Calculations on a Xe atom (no bond to the surface) of reacted XeF2 (split into Xe (with no bond to the surface) and 2 × F (on Mo)) on p(2×1)-O/Mo(110) (0.5 ML, threefold hollow) (adsorbate coverage of 0.89 per nm²) with RPBE ΔSCF on r2SCAN+rVV10 geometries (remark: its lab check passed, but had no case like this; other products may be lower) yield a binding energy of the Xe 3d5/2 photoemission line (zero at the Fermi level, calibrated using one measured line) of 669.96 eV.